1. CsCl-type YRh: anisotropic Eliashberg theory in PBEsol superconducting temperature by anisotropic Eliashberg theory 0.0 K